DFT (PBEsol) run on Ca2RhNi3Sb4 (P-4m2), neutral Sb vacancy (site 3 of 3), 30-atom cell, from the pure elements finished: formation energy = 3.10 eV
HSE06 hybrid DFT run on Mg10LaPd2 (P-1), neutral Mg-on-Pd antisite, 26-atom cell, chemical potentials of the pure elements (remark: doubtful: it includes the strain energy of another functional's geometry) finished: formation energy = 1.66 eV